First-principles data

Formula & Space group & System & Method & Remark & Result \\
\hline
Mn2IrAl & F-43m & - & MACE-MPA-0 (machine-learned potential) & - & K0 151 GPa \\
cubic CaFe₃O₄ & Pm3̄m, no. 221 & - & DFT (r2SCAN) & doubtful: the run may have ended in a false, metastable or unconverged electronic or spin state & E_f -1.61 eV per atom \\
monoclinic MgZnSSe & Pm, no. 6 & Ga incorporated on the Zn sublattice (next to 1 S and 3 Se), 25% Ga & DFT (r2SCAN) & - & unit cell dimension a 5.669 Å; lattice constant b 4.016 Å; c-axis lattice parameter 8.166 Å; average nearest-neighbor distance at the 4-coordinate dopant site 2.551 Å; ΔV/V (per-atom volumes) 2.438 % \\
Fe2Co3 & P-6m2 & - & DFT (PBEsol) & doubtful & electronic density of states near the Fermi level (within about 0.4 eV) 1.246 states/eV per atom; DOS spin polarization near EF -12.69 %; highest spin moment of any atom 1.618 μ_B \\
rhombohedral Bi₂FeAlO₆ & R3̄, no. 148 & neutral Al antisite on the Fe site, 40-atom cell & MVS & not the ground state & net μ_spin per cell 14.99 μ_B; highest spin moment of any atom 4.132 μ_B \\
delafossite CuAlO2 & R-3m & - & PBEsol0 & - & theoretical maximum gap around the Fermi energy 4.266 eV; theoretical energy of the lowest unoccupied state relative to the highest occupied state 4.266 eV \\
monoclinic TiSn₄S₈Se₂ & C2/m, no. 12 & 2D sheet, 2 layers & DFT-LDA & - & ionization energy 6.30 eV \\
KRhSe2 & R3m & Mn substituting for Rh, 25% Mn & PBEsol+SOC & - & theoretical energy of the lowest unoccupied state relative to the highest occupied state 0.000 eV \\
hexagonal HfNiGa & P6̄2m, no. 189 & - & DFT (r2SCAN) & - & electronic density of states near the Fermi level (within about 0.4 eV) 0.356 states/eV per atom \\
monoclinic K₂H₆CoP₂O₈ & C2/m, no. 12 & - & hybrid DFT (HSE06) & - & theoretical maximum gap around the Fermi energy 4.882 eV; theoretical energy of the lowest unoccupied state relative to the highest occupied state 4.882 eV; highest spin moment of any atom 2.724 μ_B \\
orthorhombic LaPt₄Zn & Cmmm, no. 65 & Mg incorporated on the Zn sublattice, 1 in 6 & DFT (PBEsol) & - & ΔE_sub -0.24 eV \\
monoclinic Sb₂TeSe₄ & C2/m, no. 12 & - & SevenNet-l3i5+D3(BJ) (machine-learned potential) & doubtful: the cell and its end members may not have kept one structure & excess enthalpy over a mechanical mixture of C2/m Sb₂Te₅ and C2/m Sb₂Se₅ -53.95 meV atom⁻¹ \\
tetragonal TiNi₁₂Sb₃ & P4/mmm, no. 123 & - & hybrid DFT (HSE06) & - & electronic density of states near the Fermi level (within about 0.4 eV) 0.425 states/eV per atom; shear modulus (VRH average) 69.23 GPa; Young's modulus (Voigt–Reuss–Hill average) 185.5 GPa; elastic constant C11 276.0 GPa; elastic constant C12 141.9 GPa; elastic constant C13 160.3 GPa \\
LaRu2GeP & I4mm & neutral Ge-on-Ru antisite, 25-atom cell & DFT (r2SCAN) & - & mean radial displacement of the defect's first coordination shell (positive outward) 0.122 Å; maximum host-atom displacement 0.209 Å \\
trigonal PoSbBr & P3m1, no. 156 & - & rVV10 & - & elastic constant C44 18.51 GPa; ν_VRH 0.289 \\
rhombohedral ScZr₄Se₈ & R3̄m, no. 166 & neutral vacancy on the Zr sublattice (site 2 of 2), 26-atom cell & DFT (PBEsol) & - & electronic density of states near the Fermi level (within about 0.4 eV) 0.385 states/eV per atom \\